{"compound": "BaPt₂Zn₂(1 0 0) slab", "space_group": "I4/mmm, tetragonal", "system": "t_film = 8.6 Å", "method": "r²SCAN", "work function Φ [eV]": 3.4}
{"compound": "SeTa₂Te₂", "system": "two-dimensional crystal", "method": "LDA", "work function Φ [eV]": 5.0}
{"compound": "Ag₄Au", "system": "(001) thin film, ~10 Å thick ({100} of the parent cubic lattice)", "method": "LDA", "work function Φ [eV]": 4.6}
{"compound": "NaPoSe₂(1 0 1) slab", "space_group": "I4₁/amd, tetragonal", "system": "t_film = 10.7 Å", "method": "r2SCAN+D3(BJ)+SOC", "remark": "doubtful", "work function Φ [eV]": 4.1}